DFT results

Formula	Case	Method	Remark	Result
Sc-doped wurtzite Zn0.67Mg0.33O with Sc on 4.17% of cation sites and charge-compensating vacancies on 2.08% of cation sites	stress-free, Zn29Mg16Sc2O48 SQS supercell, one configuration, monodomain	HSE06 hybrid DFT	the same calculation in r2SCAN+rVV10 missed its lab check	piezoelectric charge coefficient (d31) -12.1 pm/V; piezoelectric charge coefficient (d15) -7.9 pm/V
Ti-doped polar orthorhombic ZrO2 (Pca2₁) with Ti on 18.8% of cation sites	no applied stress, random alloy modelled by one Zr26Ti6O64 SQS, single-domain, axis convention: 1 the longest axis, 3 parallel to P on the fluorite-referenced branch	HSE06 hybrid DFT	not checked against measurements; uncertain, as one strain is very soft	piezoelectric charge coefficient (d31) -29.4 pm/V; piezoelectric charge coefficient (d32) -1.4 pm/V; piezoelectric charge coefficient (d15) -34.4 pm/V; piezoelectric charge coefficient (d24) 6.3 pm/V
polar orthorhombic (Pca21) ZrO2 with Y on 12.5% of the cation sites and compensating vacancies on 3.12% of the O sites, with the dopants filling adjacent cation planes in turn, normal to the polar phase's c axis	stress-free, Zr28Y4O62 cell, single domain, axis 1 the long one and 3 along the polarization as counted from fluorite	DFT (PBEsol)	not checked against measurements; the polar phase is strongly distorted	piezoelectric charge coefficient (d31) 6.6 pm/V; piezoelectric charge coefficient (d32) -5.6 pm/V; piezoelectric charge coefficient (d15) 3.7 pm/V; piezoelectric charge coefficient (d24) 17.3 pm/V
polar orthorhombic ZrO2 (space group 29) with cation-site Gd at 18.8% and compensating O vacancies on 4.69% of the O sublattice	no applied stress, random alloy modelled by one Zr26Gd6O61 SQS, single-domain, axis convention: 1 the longest axis, 3 parallel to P on the fluorite-referenced branch	HSE06 hybrid DFT	not checked against measurements; the polar phase is strongly distorted; a more distorted form of the stress-free polar phase is lower; linear only in small strains	piezoelectric charge coefficient (d31) 0.6 pm/V; piezoelectric charge coefficient (d32) -1.2 pm/V; piezoelectric charge coefficient (d15) 2.0 pm/V; piezoelectric charge coefficient (d24) 11.1 pm/V